Calculated properties

Task: estimate the r2SCAN result for Zr3Ti2Ga3 (P63/mcm) (remark: the magnetic order is undecided).
Answer: magnetic moment per atom 0.2 Bohr magnetons per atom

Q: What does r2SCAN give for BaPdGa (Pnma)?
A: The magnetic moment per atom is 0.0 Bohr magnetons per atom.

Q: What does r2SCAN give for majindeite (Mg2Mo3O8)?
A: The enthalpy of formation is -2.4 eV per atom.

Task: estimate the HSE06 result for Ca16PN8F7 (P-1).
Answer: calculated band-gap energy 0.4 eV